Simulation summary

Crystal  Space group  Method  v$_F$ (rms) [10⁵ m/s]  a-axis plasma frequency [eV]  Plasma frequency for light polarized along b [eV]  Plasma frequency ω$_p$ along c [eV]
Ta$_2$IrAl$_3$  P4/mmm  r2SCAN  6.19  4.17  4.17  4.82